The (100) surface of WGeSi in I4mm (4.9 Å film) was studied in optB88-vdW, where its work function φ equals 4.83 eV.

Within AM05, the (110) surface of TiAl in Pmmm (7.1 Å film) is found to have a work function φ of 3.88 eV.

The (100) surface of WMo in Cmmm (7.9 Å film) was studied in PBE, where its work function φ equals 4.04 eV.

The (001) surface of ε-Au₃In (10.2 Å film) was studied in PBE, where its work function φ equals 4.63 eV.

The (100) surface of KNi2Se2 in I4/mmm (3.9 Å film) was studied in PBEsol, where its work function φ equals 4.42 eV.

Within LDA, the (100) surface of TaSiAs in P4/nmm (5.2 Å film) is found to have a work function φ of 4.75 eV.

The (110) surface of beta-SrSi₂ in I4₁/amd (7.9 Å film) was studied in PBE+D3, where its work function φ equals 3.50 eV.

The (001) surface of Hf₂TiN₃ in I4/mmm (13.5 Å film) was studied in PBE, where its work function φ equals 2.31 eV.

Within PBE, the (001) surface of Mg2MnB6 in C2/m (18.6 Å film) is found to have a work function φ of 3.67 eV.

Within r2SCAN+D3(BJ)-ATM, a sheet of MoReS4 in Pm (1 layer) is found to have a work function φ of 4.59 eV.

Within PBEsol, the (101̄0) surface of TaNbC₂ in R3̄m (4.5 Å film) is found to have a work function φ of 4.45 eV.

The (100) surface of LuNi₂B₂C in I4/mmm (6.9 Å film) was studied in PW91, where its work function φ equals 4.32 eV.

The (110) surface of rock-salt SnSe in Fm-3m (14.7 Å film) was studied in PBEsol, where its work function φ equals 4.15 eV. Experimentally, SnSe (Pnma) has a work function of 3.9 eV.

The (100) surface of TiAl₂ in Cmmm (9.8 Å film) was studied in RPBE, where its work function φ equals 4.10 eV.

Within PBEsol, the (010) surface of Zr₂GaBi in Amm2 (5.9 Å film) is found to have a work function φ of 3.87 eV.

Within PBEsol, the (10-11) surface of hexagonal Ag2O in P-3m1 (12.1 Å film) is found to have a work function φ of 5.36 eV.